DFT-r2SCAN gives a thin film exposing the (001) face of CoPt (thickness ≈ 7 Å) a work function of 5.30 eV.

DFT-r2SCAN gives the cubic NpB$_{12}$ (001) surface [Fm$\bar{3}$m] (7.4 Å thick film) a work function of 5.22 eV.

DFT-PBEsol gives the monoclinic Y$_{6}$AuAg$_{5}$ (001) surface [P2/m] (15.2 Å thick film) a work function of 3.38 eV.

DFT-PBEsol predicts that an isolated sheet of MnSnSe$_{4}$ has a work function of 5.48 eV.

DFT (LDA) gives the (0001) surface of Ag8Cu [R-3] (20.8 Å film) a work function of 4.85 eV.

rVV10 gives an isolated sheet of monoclinic AsP [P2/m] (N = 3 layers) a work function of 4.48 eV.

DFT-PBEsol predicts that the (100) surface of Ni6SnTeSe [I4mm] (5.6 Å film) (remark: doubtful: the cells may differ in a second way, such as a distortion that only some of them made, so their differences needn't come from the stated change) has a work function of 4.58 eV.

DFT-HSE06 gives the (100) surface of La3Si2C2 [I4/mmm] (5.7 Å film) a work function of 3.22 eV.

DFT-r2SCAN predicts that a (110) film of TiPt2Al (about 8 Å thick, with Ga for the outermost Al) (remark: doubtful) has a work function of 4.51 eV.

MS1 gives a thin film exposing the (10$\bar{1}$0) face of TiCu$_{2}$ (thickness ≈ 7 Å, Ir substituted for the outermost Cu) a work function of 5.14 eV.

DFT-r2SCAN gives the trigonal La$_{2}$Fe$_{3}$ (10$\bar{1}$0) surface [P$\bar{3}$m1] (7.0 Å thick film) (remark: doubtful) a work function of 3.09 eV.

DFT (LDA) predicts that the rhombohedral ordered Hf$_{0.5}$Ti$_{0.5}$Ni (11$\bar{2}$0) surface [R$\bar{3}$m] (8.3 Å thick film) has a work function of 4.13 eV.

HSEsol gives the hexagonal ScAuSn (10$\bar{1}$0) surface [P6$_{3}$mc] (3.9 Å thick film) a work function of 4.41 eV.

vdW-DF2 predicts that the (10-10) surface of Y3AsS2 [P-3m1] (13.6 Å film) has a work function of 3.18 eV.

DFT-HSE06 predicts that the orthorhombic Ta$_{5}$Co (010) surface [Cmmm] (19.9 Å thick film) has a work function of 4.75 eV.

DFT-r2SCAN gives the monoclinic PdNi$_{4}$ (100) surface [C2/m] (10.8 Å thick film) a work function of 4.64 eV.

DFT-r2SCAN predicts that the (100) surface of RbO8 [C2/m] (10.5 Å film) has a work function of 5.07 eV.

DFT-r2SCAN predicts that the tetragonal La$_{4}$PdAg$_{3}$ (110) surface [P4/mmm] (7.9 Å thick film) has a work function of 2.90 eV.

MGGAC predicts that the monoclinic LaTiO$_{3}$ (001) surface [C2/m] (17.5 Å thick film) has a work function of 2.65 eV.

DFT-HSE06 predicts that a (0001) film of Co (about 15 Å thick) has a work function of 4.49 eV.

DFT-PBEsol predicts that the orthorhombic Nb$_{5}$Fe (100) surface [Cmmm] (4.5 Å thick film) has a work function of 4.39 eV.

DFT-r2SCAN gives the hexagonal CrPdAs (10$\bar{1}$0) surface [P$\bar{6}$2m] (5.6 Å thick film) a work function of 4.57 eV.

DFT-HSE06 predicts that the hexagonal Pt$_{2}$SnBi (11$\bar{2}$0) surface [P$\bar{6}$m2] (10.6 Å thick film) has a work function of 4.51 eV.

DFT-PBEsol gives the tetragonal Sc$_{2}$Pt$_{2}$In (101) surface [P4/mbm] (12.1 Å thick film) a work function of 3.57 eV.

optB88-vdW predicts that an isolated sheet of trigonal Nb$_{2}$Se$_{3}$ [P3m1] (N = 2 layers) (remark: doubtful) has a work function of 5.39 eV.

DFT-r2SCAN gives a (110) film of Cr3Pd2 (about 8 Å thick, with Fe for the outermost Cr) (remark: doubtful) a work function of 4.54 eV.

DFT-r2SCAN gives the rhombohedral Ni$_{3}$Si$_{4}$ (11$\bar{2}$0) surface [R$\bar{3}$m] (9.0 Å thick film) a work function of 4.92 eV.

MS-B86bl predicts that an isolated sheet of monoclinic ordered PtSe$_{1.5}$Te$_{0.5}$ [P2$_{1}$/m] (N = 2 layers) has a work function of 4.65 eV.

DFT-r2SCAN predicts that a thin film exposing the (101) face of Mg$_{3}$AuAg$_{2}$ (film thickness ~9 Å, {310}-oriented with respect to the parent cubic axes, Li in place of the outermost Ag) has a work function of 3.06 eV.

r2SCAN+D3(BJ) predicts that an isolated sheet of beta-TcCl$_{3}$ (N = 2 layers) has a work function of 5.60 eV.

BLYP predicts that the rhombohedral MoGeO$_{2}$ (11$\bar{2}$0) surface [R$\bar{3}$m] (5.6 Å thick film) has a work function of 3.85 eV.

BEEF-vdW gives the hexagonal Zr$_{3}$IrGa$_{5}$ (10$\bar{1}$0) surface [P$\bar{6}$2m] (17.2 Å thick film) a work function of 3.76 eV.